First-principles data

calcium ethanedioate [#12] by r2SCAN + SOC → SOC-induced valence-band spin splitting 0.00 meV, VB spin-splitting coefficient α 0.00 eV Å, spin splitting Δ_CB 0.00 meV, spin-splitting strength α in the conduction band 0.00 eV Å